## Cd$_{3}$Al$_{2}$S$_{5}$Se in R3
DFT (LDA) results
calculated bandgap: 1.87 eV

## Ti3MoRu2 in P4/mmm
GAM results
N(E) within ~0.2 eV of E$_{F}$: 0.681 states/eV per atom
isotropic shear modulus μ (Hill approximation): 104.2 GPa
polycrystalline Young's modulus (Hill): 263.9 GPa
c$_{11}$: 331.5 GPa
c$_{12}$: 124.4 GPa
c$_{13}$: 111.5 GPa

## 21H-carborundum in P3m1, (0001) biaxial strain, ε$_{∥}$ = +2%, ε$_{⊥}$ = 0
DD-r²SCANH results
calculated bandgap: 2.74 eV
experiment: unstrained SiC (4H, P63mc): band gap = 3.26 eV (below 5 K)

## CsCaP in P4/nmm
DFT-PBEsol results
c$_{13}$: 15.75 GPa
c$_{33}$: 37.57 GPa
c$_{44}$: 7.52 GPa
Poisson's ratio (Hill): 0.277
longitudinal sound speed in the polycrystalline material: 3.492 km/s
v$_{t}$ (polycrystal): 1.940 km/s